Formula; Symmetry; Case; Functional; Remark; Result
C₁₀H₁₂N₂O₈S₂; P1̄, No. 2; at 1.5 gigapascals; PBEsol+D3; -; computed band-gap energy 3.35 eV
ScPb₂TaO₆; P4/mmm, No. 123; at 16 gigapascals; PBEsol; doubtful; CBM effective mass 0.41 m_0
Ca₆Mg₂N; Fm3̄m, No. 225; -; PET-OMat-S (machine-learned potential); -; enthalpy of formation -0.32 eV per atom
AgAlSe₂; P3m1, No. 156; -; LDA; doubtful: it includes the strain energy of another functional's geometry; enthalpy of formation -0.50 eV per atom